Formula & Symmetry & Theory & S-wave velocity of the polycrystalline material [km/s] & Debye temperature from elastic wave velocities [K] \\
\hline
rhombohedral LuInAl$_{2}$O$_{6}$ & #146 & GGA-PBEsol & 3.724 & 569.4 \\
Zn6TeS2Se3 & C2 & Stillinger-Weber (force field) & 2.583 & 303.2 \\
triclinic HfSi$_{2}$GeO$_{8}$ & #2 & MACE-MPA-0+D3(BJ) (machine-learned potential) & 4.796 & 754.3 \\
Ga2AlInAs2BiSb & Pm & PET-MAD-S 1.6 (machine-learned potential) & 2.277 & 248.5 \\
Mg8S6TeSe & Pm & MACE-MPA-0 (machine-learned potential) & 2.587 & 295.9 \\
triclinic Rb$_{4}$B$_{4}$Se$_{9}$S$_{3}$ & #1 & PET-MAD-S 1.6+D3(BJ) (machine-learned potential) & 1.530 & 173.7 \\
Hg3Zn3Se3Te2S & P31m & PET-OMAD-S (machine-learned potential) & 1.607 & 180.1 \\
ordered Al0.5In0.5GaO3 & R3, no. 146 & LDA & 3.956 & 612.8 \\